Simulation summary

Task: estimate the ωB97M-V/SMD//B3LYP-D4 result for the oxidation reaction of GeH(SiH$_{3}$)$_{2}$-SiH$_{3}$ (cluster representation of SiGe) at its Ge–Si bond with the aqueous H$_{2}$O$_{2}$/F⁻ system (3 further explicit waters, etchant at 1 mol/L, its parts already together, a second alternative to the lowest path found, multistep oxidation) (remark: this method missed its lab check; ωB97M-V's barriers for Ge and SiGe are far above those from measured etch rates).
Answer: largest free energy barrier at 25 °C measured from the reactants or any preceding minimum 94.2 kJ mol⁻¹